DFT results

SrRuO4 [I41/amd] / r²SCAN / B/G 3.52 / longitudinal acoustic velocity 4.60 km/s / shear wave velocity 2.09 km/s / average sound velocity 2.36 km/s / Debye temperature 275 K / minimum lattice thermal conductivity κ<sub>min</sub> 0.75 W/(m K)